First-principles data

| Compound | System | Method | Remark | Result |
|---|---|---|---|---|
| Si0.75Ge0.25(110)/SiO2 interface with Si0.75Ge0.25 pseudomorphically strained to Si | Si dangling bond (backed by three Si, a centre of the Pb family) near the interface, distance from interface 1 into the Si0.75Ge0.25: 1.0 Å | HISS | one site in one model; the same calculation in HSE06 failed its lab check on Si and SiC | effective correlation energy U (charge 0) 1.07 eV |
| one N atom replacing one O atom in a-InGaZnO4 at a reduced density of 5.53 g/cm³ | oxygen position formerly bound to one zinc (1.96 Å) and two indium atoms (2.05, 2.07 Å) | HSE06 (relaxed in HSE06) | a learned potential made the glass; not checked against measurements, and a related check on crystals missed; one site in one model; includes a lasting rearrangement of the glass | effective correlation energy U 0.98 eV |
| H_i near the interface of nitrided SiO2 with polar-face 4H-SiC | depth 3.5 Å in a-SiO2 from interface 1, Si-face 4H-SiC(0001)/nitrided SiO2, binds to 1 O in charge state +1 and to 1 Si in charge state -1 | TASK | one site in one model; its depth differs with its charge; the same calculation in HSE06 missed its lab check | effective correlation energy U (charge 0) -1.12 eV |
| interstitial H near the interface of SiO2 on Si0.5Ge0.5(001) strained to Si | 2.1 Å into the Si0.5Ge0.5 from interface 1, 2 Si neighbours at charge +1, 1 Si at charge -1 | TASK | one site in one model; includes a wider rearrangement of the stack; its depth differs with its charge; the same calculation in HSE06 missed its lab check | effective correlation energy U (charge 0) -0.28 eV |
| N on O's site in amorphous Ga-Zn oxide (Ga:Zn = 5:1) | at an O site originally bonded to Ga at 1.79 Å, Ga at 1.88 Å, Ga at 1.91 Å | r2SCAN meta-GGA | a learned potential made the glass; not checked against measurements, and a related check on crystals missed; a single hole may be bound too weakly; one site in one model | effective correlation energy U 0.33 eV |
| interstitial O in amorphous Ga-Zn-O with an Ga/Zn atomic ratio of 1/2 | site where it relaxes to a peroxide ion in the 0 charge state, with one O coordinated to Zn at 1.92 and 2.08 Å and the other to Ga at 1.88 Å and Zn at 2.03 Å | HSE06 hybrid DFT | a learned potential made the glass; not checked against measurements, and a related check on crystals missed; a single hole may be bound too weakly; one site in one model; includes a lasting rearrangement of the glass | effective correlation energy U -0.31 eV |
| N_O defect in amorphous In2O3 | O site, first-shell In at 2.12, 2.13, 2.26 and 2.36 Å in the undefected cell | r2SCAN meta-GGA | a learned potential made the glass; not checked against measurements, and a related check on crystals missed; a single hole may be bound too weakly; one site in one model | effective correlation energy U -0.09 eV |
| V_Si near the interface of Si0.5Ge0.5 grown pseudomorphically on Si(001) | 3.5 angstroms inside the Si0.5Ge0.5 from interface 1, at a site with 2 Ge and 2 Si bonds | TASK | one site in one model; the same calculation in HSE06 missed its lab check | effective correlation energy U (charge -1) 0.02 eV |
| interstitial O2 molecule in 1:3:6 amorphous In-Ga-Zn oxide (ratio In:Ga:Zn) | void-adjacent site where it sits as triplet O2 in charge state 0, one O not bonded to any metal, the other bonded to Zn at 2.43 Å | HSE06 (relaxed in HSE06) | a learned potential made the glass; not checked against measurements, and a related check on crystals missed; one site in one model | effective correlation energy U 0.17 eV |
| threefold-coordinated Si atom bonded to two Si and one O, close to the interface of Al2O3/SiO2 on Si(001) | 0.5 Å from the bottom SiO2/Si(001) interface (interface 4), on the Si side | HISS | one site in one model; the same calculation in HSE06 failed its lab check | effective correlation energy U (charge 0) 1.12 eV |
| vacant O site near the interface of the HfO2/SiO2 stack on the (001) face of Si | 2.2 Å deep in a-SiO2 on the lower Si(001) face, interface 4, 2 Si neighbours | TASK | one site in one model; a nearby site is lower; a lower state of another sort isn't counted; the same calculation in HSE06 missed its lab check | effective correlation energy U (charge +1) 0.12 eV |
| nitrogen incorporated in place of oxygen in an amorphous oxide of In, Ga and Zn in the atomic ratio 2:1:2 | oxygen position formerly bound to one gallium (1.90 Å) and two indium atoms (2.04, 2.11 Å) | DD-PBE0 | a learned potential made the glass; not checked against measurements, and a related check on crystals missed; a single hole may be bound too weakly; one site in one model | effective correlation energy U -0.54 eV |
| oxygen vacancy near the a-SiO2/a-InGaZnO4 interface (model 2) | site in the amorphous SiO2 film, 0.5 Å off interface 2, bonds to 1 silicon and 2 zinc | HSE06 hybrid DFT | one site in one model; includes a wider rearrangement of the stack; not converged with the cell's size; this method missed its lab check | effective correlation energy U (charge +1) -1.02 eV |
| H interstitial near the interface of pseudomorphic Al0.25Ga0.75N with GaN(0001) | 5.2 Å into the Al0.25Ga0.75N from interface 2, the N face, (000-1), of GaN against Al0.25Ga0.75N, bonded to 1 Ga + 1 N at charge +1, bonded to 3 Ga at charge -1 | HISS | one site in one model; the same calculation in HSE06 missed its lab check | effective correlation energy U (charge 0) -1.91 eV |
| interstitial O in amorphous In-Ga-Zn oxide (In:Ga:Zn = 5:1:6) | at a site where it rests at charge 0 as a peroxide ion, with O bonded to In at 2.17 Å, Zn at 2.21 Å, In at 2.55 Å, and O bonded to In at 2.13 Å, In at 2.38 Å, In at 2.41 Å | HSE06 hybrid DFT | a learned potential made the glass; not checked against measurements, and a related check on crystals missed; a single hole may be bound too weakly; one site in one model | effective correlation energy U -0.80 eV |
| Se vacancy near the interface of h-BN on monolayer WSe2 | distance 1.6 Å from interface 2 into the WSe2 monolayer, site bonded to 3 W atoms | HSE06+D3(BJ) | one site in one model; includes a wider rearrangement of the stack; not converged with the cell's size; this method missed its lab check | effective correlation energy U (charge -1) 0.73 eV |